β-Si3N4(0001) with 6.0 Si-H/nm² and 6.0 NH/nm², reaction RuO4 → RuO4(H)* (in which the surface's Si-H bond parts, with what it took from the surface in brackets), in-plane cell area 1.50 nm²
functional: r2SCAN+rVV10
remark: this method missed its lab check on barriers; an electron probably moves on adsorption; the path was followed in a higher electronic state
activation barrier (from the adsorbed state): 0.48 eV

interstitial H in amorphous InGaZnO4 (cooled at 270 K/ps), 168-atom sample no. 8
functional: HSE06 + transition-state theory with r2SCAN prefactors
remark: a learned potential made the glass; the activation energy is too high, to judge by measurements
log10 of the defect's diffusivity in cm²/s (charge +1, at 100 °C): -16.3
log10 of the defect's diffusivity in cm²/s (charge +1, at 200 °C): -13.2
log10 of the defect's diffusivity in cm²/s (charge +1, at 300 °C): -11.2
log10 of the defect's diffusivity in cm²/s (charge +1, at 400 °C): -9.8

methylated amorphous SiO2 as a model for SiOCH, with 2.8 Si–CH3 nm⁻² and 1.4 OH nm⁻², inhibitor layer of octylphosphonic acid (bound by OctPO3H2 + OH* → PC8H18O3* + H2O), in-plane cell area 1.45 nm²
functional: r2SCAN+rVV10
remark: this method missed its lab check on layers' densities and losses; another form might fill its gaps; one patch of a glass that a learned potential made; the slab may have a lower form
saturation coverage (until sites run out or further molecules gain over 0.7 eV less than the first): 0.7 molecules per nm²

tungstenite (WS2) (P6_3/mmc), tellurium atom occupying a sulfur lattice site, Δμ_i = 0 for all elements, relative to the elemental phases
functional: HSE06
remark: not checked against measurements
formation energy with Fermi level in mid gap: 1.43 eV
most stable charge with Fermi level in mid gap: 0.00 e
formation energy with Fermi level at valence band top (charge 0): 1.43 eV

the aqueous cleavage of the Si-N bond of Si(NH2)F2-NH2 (a cluster model of silicon nitride) by water, 3 further explicit waters, in pure water, associative path
functional: DLPNO-CCSD(T)/CBS//B3LYP-D4 plus ωB97M-V/SMD solvation
remark: this method missed its lab check; ωB97M-V's Si-N barriers are far below those from measured etch rates
Gibbs energy barrier at 25 °C (largest rise from the reactants or any minimum reached first): 49.7 kJ/mol
log10 of the Eyring rate per bond in s⁻¹ (25 °C, in pure water): 4.1

gas-phase reaction Al(CH3CH(CH3)O)I2 → AlHI2 + CH3C(CH3)O
functional: PBE0-D3(BJ)
remark: the same calculation in ωB97M-V missed its lab check on main-group barriers; the saddle lies below the separated products
activation enthalpy at 298 K (one step): 112.3 kJ/mol
activation entropy at 298 K and 1 bar (one step): -10 J/(mol K)

gaseous Pd(allyl), name: (allyl)palladium
functional: ωB97M-V//ωB97X-D3(BJ)
C 2p share of the extra electron's orbital in the rearranged anion: 35 %
Pd 4d share of the extra electron's orbital in the rearranged anion: 33 %
Pd 5s share of the extra electron's orbital in the rearranged anion: 22 %
share of the extra electron's orbital in the rearranged anion that lies outside the free atoms' occupied shells: 8 %
root-mean-square radius of the extra electron's orbital in the rearranged anion: 2.1 Å

N adsorbed on Ru(10-10), 1.4 nitrogen atoms per square nanometre, energetically most favourable site
functional: rev-vdW-DF2
largest displacement of a host atom: 0.09 Å
strain energy of the host lattice: 0.17 eV